Task: estimate the RPBE ΔSCF on r2SCAN+rVV10 geometries result for a surface Rh atom (bonded to 2 H and 9 Rh; 0.1 Å above the adsorbate-free surface's top heavy atom) beside the adsorbed product of the step SiH3* → SiH2* + H* (earlier: SiH4 dissociates at its bond to H) on bare Rh(111) (coverage 1.01 per nm²) (remark: its lab check passed, but had no case like this; two H had left the Si atom beforehand, which the equation doesn't show; the product may have lower forms).
Answer: Rh 3d5/2 binding energy (referenced to the Fermi level, calibrated to one measured line) 306.87 eV and XPS chemical shift of Rh 3d5/2 from the substrate component -0.35 eV